Crystal & Case & Theory & Remark & Result \\
\hline
Si(110), with one H on each top Si atom & etch step (*Si)SiF3 + HF(g) + NH3(g) → *SiH + NH3(g) + SiF4(g) (HF breaking the last Si-Si back bond, with NH3 as the proton's relay; once the site has reacted with 2 HF), 1.25 nm² cell & rev-vdW-DF2//r2SCAN+rVV10 & r2SCAN+rVV10 missed its lab check on barriers & activation barrier (from an intermediate) 0.43 eV; relative TS energy (separated reactants = 0) -0.41 eV; ΔE$_{overall}$ (maximum of later-state minus earlier-state energy, incl. desorption) 0.51 eV \\
α-quartz SiO2(0001) with 9.7 geminal silanols per nm² & etch step (*O)2SiF2 + HF(g) → (*O)SiF3 + *OH (HF breaking the Si-O back bond, with a neighbouring group of the surface as the proton's relay), 1.44 nm² cell & RPBE//r2SCAN+rVV10 & r2SCAN+rVV10 missed its lab check on barriers; a higher saddle may lie on the way; the saddle covers only a later part of the step & activation energy E$_a$, referenced to the adsorbed state 1.37 eV; transition-state energy vs. reactants at infinite separation 1.16 eV \\
amorphous Ta$_2$O$_5$ with 4.7×10¹⁴ OH/cm² & reaction O-Hf(NEtMe)3* + H2O → O-Hf(NEtMe)2(OH)* + HNEtMe (co-reactant's ligand exchange; following O-H* + Hf(NEtMe)4 → O-Hf(NEtMe)3* + HNEtMe; the grafted Hf is bonded to one O and one OH of the surface), surface cell area 1.27 nm² & RPBE//r2SCAN+rVV10 & r2SCAN+rVV10 missed its lab check on barriers; a barrierless path may exist; a higher saddle may lie on the way; one patch of a glass that a learned potential made & E$_a$ (relative to the adsorbed state) 0.55 eV; saddle-point energy relative to the separated reactants 0.12 eV; reverse barrier from the adsorbed products 1.05 eV; ΔE‡_overall, largest rise from any state to a subsequent one, desorption step included 0.55 eV \\
silicon-rich amorphous SiN:H containing 13 at.% hydrogen (modeled as Si$_{52}$N$_{56}$H$_{16}$) & reaction Si-N + NH3 → Si-NH2 + H-N of one molecule with one Si-N bond, one representative scissile bond of 1.71 Å making angles of 115° and 118° at N, first shells: 1 H and 3 N around the attacked Si, 3 Si around the leaving N & PBE0-D3(BJ) on r2SCAN+rVV10 geometries & barely checked against measurements; the glass is a bond-switching model; other bonds change too; probably about 0.2 eV too low, to judge by coupled cluster on molecules; includes the molecule's move from another atom, where it may react more easily; the attacked bond doesn't fully break & E$_{TS}$ − E(lowest state of the molecule beside the bond) 2.38 eV \\
Si$_{0.5}$Ge$_{0.5}$(100)-(2×1), with one H on each dimer atom & etch step (*Ge)(*GeH)(*Si)SiH + HF(g) + HF(g) → (*Ge)(*GeH)(*Si)SiF + HF(g) + H2(g) (HF replacing H, with a second HF as the proton's relay), Si site with initial d(Si–H) = 1.49 Å, d(Si–Si) = 2.36 Å, d(Si–Ge) = 2.40, 2.45 Å, 1.22 nm² supercell & rev-vdW-DF2//r2SCAN+rVV10 & r2SCAN+rVV10 missed its lab check on barriers; one random arrangement of the alloy & activation energy E$_a$, referenced to the adsorbed state 1.01 eV; transition-state energy vs. reactants at infinite separation 0.53 eV; reverse barrier from the adsorbed products 1.91 eV \\
amorphous HfO$_2$ with 6.7 OH per 100 Å² of surface & reaction C4H9S* → C4H8 + S* + H* at a full inhibitor layer of butanethiol (bound by BuSH + OH* → C4H9S* + H2O; 3.3 per nm²), 1.19 nm² surface unit cell & optB88-vdW//r2SCAN+rVV10 & r2SCAN+rVV10 missed its lab check on layers' densities and losses; one patch of a glass that a learned potential made & barrier height 2.03 eV; reaction energy ΔE, products in the adsorbed state 1.06 eV; reaction energy with products at infinite separation 1.97 eV; desorption energy of the gaseous by-product 0.91 eV \\
β-Si$_3$N$_4$(0001) with mixed OH/NH termination (6.0 and 6.0 groups per nm², respectively) & reaction N-H* + Ru(EtCp)(NC4H4) → N-Ru(EtCp)* + pyrrole (Ru(EtCp)(NC4H4) = (ethylcyclopentadienyl)(pyrrolyl)ruthenium), 1.50 nm² surface unit cell & optB88-vdW//r2SCAN+rVV10 & r2SCAN+rVV10 missed its lab check on barriers; a higher saddle may lie on the way; other bonds change too; the saddle may be that of another motion; the slab has a lower form & activation energy E$_a$ referenced to the adsorbed state 1.35 eV; E$_{TS}$ − E(separated reactants) 0.14 eV \\
hydroxylated α-Al$_2$O$_3$ substrate, (0001) face, bridging OH site density 15.3 nm⁻² & reaction O-H* + ZrCl4 → O-ZrCl3* + HCl (first ligand exchange), surface cell area 1.37 nm² & HSE06-D3(BJ)//r2SCAN+rVV10 & r2SCAN+rVV10 missed its lab check on barriers & E$_a$ (relative to the adsorbed state) 1.20 eV; saddle-point energy relative to the separated reactants -1.77 eV \\
otherwise H-covered AlN(0001) & reaction Mg(C5H5)2(g) + NH2* → NH(MgC5H5)* + C5H6(g) (exchange with a surface group; the two bonds swap partners) at a surface Al atom, H on three top atoms in four, a neighbouring Al bears H, 1.00 nm² cell & RPBE//r2SCAN+rVV10 & not checked against measurements; the surface rearranged as it relaxed & ΔE‡ (from an intermediate) 1.66 eV; saddle-point energy relative to the separated reactants 1.59 eV; reverse barrier from an intermediate 1.46 eV \\
4H-SiC(0001), with one H on each top Si atom & reaction Si-H* + RuCp2 → Si-Ru(C5H5)* + CpH (RuCp2 = bis(cyclopentadienyl)ruthenium), 0.98 nm² cell & HSE06-D3(BJ)//r2SCAN+rVV10 & r2SCAN+rVV10 missed its lab check on barriers; a higher saddle may lie on the way; on the hexagonally stacked one of this polytype's two terraces & activation energy E$_a$ referenced to the adsorbed state 3.18 eV; E$_{TS}$ − E(separated reactants) 2.65 eV \\
bare TiN(100) & reaction [C2H3O2]* + MoO2Br2 → Br* + [C2H3O2]MoO2Br* at a full inhibitor layer of acetic acid (bound by AcOH → C2H3O2* + ½ H2; 5.6 per nm²), 1.78 nm² cell & optB88-vdW//r2SCAN+rVV10 & not checked against measurements; from a constrained structure, not a true saddle; the adsorbed precursor is ionized, so this holds only at about one per cell; the constraint may raise the top & activation energy E$_a$ referenced to the adsorbed state 1.38 eV \\
W(110) at a terrace loading of 3.5 F/nm² & etch step *WF2 + *F → WF3(g) (the W is an adatom, and takes F from the terrace), surface unit cell of 1.13 nm² & r2SCAN+rVV10 & not checked against measurements; a higher saddle may lie on the way; a lower path may exist & barrier height 1.11 eV; reverse barrier from the adsorbed products 0.10 eV \\
bare TiSi$_2$ (C54) (001) & reaction Hf(NEtMe)4 → Hf(NEtMe)3* + NEtMe* (with further changes of bonds; Hf(NEtMe)4 = tetrakis(ethylmethylamido)hafnium), 1.57 nm² surface unit cell & optB88-vdW//r2SCAN+rVV10 & r2SCAN+rVV10 missed its lab check on barriers; includes a rearrangement of the surface; its electronic state is in doubt; other bonds change too; the saddle may be that of another motion; the slab has a lower form & activation energy E$_a$ referenced to the adsorbed state 0.55 eV \\